Calculated properties

DFT (LDA) run on Al3PAs2 (P3m1), +0.8% biaxial strain in the (0001) plane finished: calculated band gap Eg = 1.3 eV
DD-r²SCANH run on Sc3CuO6 (P-1, #2) finished: calculated band gap Eg = 2.4 eV
evGW0@PBEsol run on Cs5AuO2S (P4/mmm, #123) finished: calculated band gap Eg = 2.5 eV
CAM-B3LYP run on InAl2P2N (Imm2, #44) finished: calculated band gap Eg = 4.6 eV
hybrid DFT (HSE06) run on La2Ni2AsP (P-6m2, #187) finished: calculated band gap Eg = 0.0 eV
GAM run on V2Ru (P4/mmm) finished: calculated band gap Eg = 0.0 eV
LAK run on elemental silicon (C2/m, #12), under biaxial strain of +4.5% in the (001) plane, other dimensions fixed finished: calculated band gap Eg = 0.6 eV [experiment: unstrained Si (cubic, Fd-3m): band gap = 1.12 eV (298 K)]
HSEsol run on ReAg8 (I4/mmm, #139), at the lattice parameters of RePt8 finished: calculated band gap Eg = 0.0 eV